compound	system	theory	remark	result
hydroxylated (-111) face of monoclinic-phase ZrO2 bearing 4.5 bridging OH groups per square nanometer	Zr atom (in Br3Zr; bonded to 3 Br, and to 3 O of the surface) of the adsorbed product of the step O-H* + ZrBr4 → O-ZrBr3* + HBr, surface concentration Γ = 0.75 nm⁻²	r2SCAN ΔSCF on r2SCAN+rVV10 geometries	its lab check passed, but had no case like this; its calibration, in a metal, may not carry over; the product may have lower forms; less sure for a transition metal in a compound	EB(Zr 3d5/2) (adsorbate-free surface E_vac = 0, calibrated to one experimental line) 186.44 eV
pristine ruthenium (0001) substrate	Zr atom (bonded to H, 3 N and C, and to 2 Ru of the surface) of intact adsorbed ZrCp(NMe2)3, surface concentration Γ = 0.99 nm⁻²	r2SCAN ΔSCF on r2SCAN+rVV10 geometries	its lab check passed, but had no case like this; partly dissociated, with a bond stretched by over 18%; its calibration, in a metal, may not carry over; less sure for a transition metal in a compound	binding energy of the Zr 3d5/2 photoemission line (zero at the Fermi level, calibrated using one measured line) 179.94 eV